Calculated properties

At the r2SCAN+D4 level, triclinic C2H11P2O2N in P1, no. 1 shows a calculated minimum direct band gap of 5.20 eV.
At the DFT-PBEsol level, cubic Al5Mg24 in I-43m, no. 217 shows a ρ of 1.88 g/cc and a N(E_F) of 0.53 per eV per atom.
According to DFT-r2SCAN, monoclinic CaV2O6 (calcium metavanadate) in Cm, no. 8 (spin polarization neglected) has a ρ of 3.21 g/cc and an E_coh per atom of 5.92 eV per atom.
According to r2SCAN linear response, mean field, PbNiO3 in R3c has a molecular-field Néel point from a linear-response calculation of 337 K.
At the DFT-HSE06 level, MgHfO3 in R-3 shows a mean atomic volume of 11 Å³ per atom.
At the DFT-r2SCAN level, hexagonal FeZr6Te2 in P-62m, no. 189 shows a ρ of 7.41 g/cc, an energy above the lowest-energy combination of other phases of -4 meV/atom and an E_coh per atom of 5.36 eV per atom.
According to DFT-r2SCAN, hexagonal Ta9Co2S6 in P-62m, no. 189 has a ρ of 10.63 g/cc, an energy above the lowest-energy combination of other phases of -30 meV/atom, an E_coh per atom of 6.64 eV per atom and a N(E_F) of 0.39 per eV per atom.
According to DFT-HSE06, cubic ThCs2I6 in Fm-3m, no. 225 has a calculated minimum direct band gap of 3.83 eV.